DFT results

low-density amorphous InGaZnO₄ (5.53 g/cm³), Ga atom (bonded to 4 O at 1.83 to 1.86 Å) (the lower in coupling of 2 such), defect-free, quenched sample 4 | r2SCAN (remark: such values missed their lab check; a learned potential made the glass) | ⁷¹Ga quadrupolar coupling constant C_Q: -12.1 MHz | asymmetry parameter η of the electric field gradient tensor: 0.54